Computed values

| Crystal | Space group | Case | Functional | Remark | Result | experiment |
|---|---|---|---|---|---|---|
| tetragonal CrIr4 | I4/m, no. 87 | - | GGA-PBEsol | - | volume 13.5 Å³ per atom | - |
| tetragonal NiCu2Al3 | P4/mmm, no. 123 | - | HSE | - | calculated band gap 0.00 eV | - |
| Cd3HgO4 | Pmn21 | (010) surface, 12.7 Å film | GGA-PBEsol | doubtful: the gap is so narrow that the bands may be crossed or inverted | calculated smallest direct gap 0.097 eV | - |
| cubic Y2CoZn | Fm-3m, no. 225 | (110) slab, 12.0 Å film | GGA-PBEsol | - | work function 3.32 eV | - |
| W2MoVTe8 | P3m1 | - | r²SCAN+rVV10 | - | largest spin moment on one atom 1.233 μB | - |
| Hf2NbGa | - | (110) thin film, about 7 Å thick, with Zn for the outermost Ga | v2-sregTM | doubtful | density of states within about 0.2 eV of the Fermi level 0.956 states/eV per atom | - |
| orthorhombic iron disilicide | - | W at the Fe position (W_Fe) (site 2 of 2), 1 in 8 | HSE | - | calculated widest gap near the Fermi level 1.040 eV; calculated gap between filled and empty levels 1.040 eV | undoped FeSi2 (β, Cmce): band gap 0.85 eV (direct, approximate) |
| cubic Mg6Si2N | Fm-3m, no. 225 | Co at the Mg position (Co_Mg), 1 in 48 | DFT-LDA | doubtful: it includes the strain energy of another functional's geometry | substitution energy 1.26 eV | - |
| Na3LiCa4Tl4Sn4 | P-43m | - | r²SCAN | doubtful: the gap is so narrow that the bands may be inverted | electron effective mass 0.20 electron masses | - |
| orthorhombic magnesium sesquicarbide | Pnnm, no. 58 | (100) slab, 10.5 Å film | HSE | - | mean distance to the nearest neighbour 1.648 Å; distance between the film's outermost nuclei 9.763 Å; shortest distance between two atoms 1.283 Å | - |
| monoclinic Ga2AlAs2Sb | Pm, no. 6 | neutral Al-site vacancy (V_Al) (next to 3 As and 1 Sb), 24-atom cell, from the pure elements | PET-OMat-S (machine-learned potential) | - | formation energy 2.86 eV | - |
| hexagonal Pt3Pd | P6_3/mmc, no. 194 | (0001) slab, 9.3 Å film | r²SCAN | - | mean distance to the nearest neighbour 2.733 Å; distance between the film's outermost nuclei 7.175 Å; shortest distance between two atoms 2.726 Å | - |